Calculated properties

| Compound | Space group | Case | Method | Density of states within about 0.4 eV of the Fermi level [states/eV per atom] |
|---|---|---|---|---|
| Ir2InGa | #123 | substitutional Al impurity at the Ga site, 1 in 8 | HSE06 | 0.251 |